Simulation summary

| compound | space group | system | theory | mean in-plane stress σ_∥ (positive = tensile) [GPa] |
|---|---|---|---|---|
| Sn3GeSi | R3m | -2% biaxial strain in the (0001) plane | PBE | -2.189 |
| GeSi2 | Imm2, orthorhombic | under biaxial strain of +1.6% in the (001) plane, other dimensions fixed | PBEsol | 2.987 |
| cubic CsPbBr3 | Pm-3m | +2% biaxial strain in the (111) plane, other dimensions held | AM05 | 0.747 |
| SiO2 | P6222 | -3% biaxial strain in the (11-20) plane | PBE | -5.941 |
| Sn2GeSeTe2 | P-3m1, trigonal | under biaxial strain of +1.6% in the (0001) plane, other dimensions fixed | PBEsol | 1.736 |
| Sr3ZrSn2O9 | Cmmm, orthorhombic | (010)-plane biaxial strain: +2% | PBEsol | 5.608 |
| ScIn2YN4 | P3m1, trigonal | under biaxial strain of +3% in the (11-20) plane, other dimensions fixed | r2SCAN | 7.412 |
| Y2LuScO6 | P3m1 | +1.5% biaxial strain in the (0001) plane, other dimensions held | PBE | 5.461 |